Computed values

Compound  Space group  System  Method  Surface energy σ [J/m^2]
K2LiAgTeSe  P4/nmm  (001) surface  r²SCAN  0.16
Ge(TeO3)2 (10-4) surface  #14  -  r²SCAN+rVV10  0.96
Cs3CuZnTe2I2 (112) surface  #119  -  r²SCAN  0.17
SrZn2Sb2  P-3m1  (0001) surface  r²SCAN+rVV10  0.46
SmNiB4 (112) surface  #65  no spin  r²SCAN  2.19
PtSiS (001) surface  #61  -  r²SCAN  0.61
Sr2LaCu3O7 (103) surface  #47  -  r²SCAN  0.83
CaDy2Ta2WN6 (010) surface  #63  -  r²SCAN  2.08
Zn2NiO4  P4122  (110) surface, no spin  r²SCAN+U  1.46
NaYMgTeSe2  R3m  (01-18) surface  r²SCAN  0.45
LuHf3NiRh3Bi4  R3m  (11-20) surface, no spin  r²SCAN+rVV10  1.93
Li3W2O7 (100) surface  #36  -  r²SCAN+rVV10  0.76